* Sr3Au4Bi2 (No. 12): r²SCAN+rVV10 mean atomic volume 28 A^3/atom